r²SCAN gives TiSrAs₂O₆ [R3̄] a V/N of 14 Å3/atom.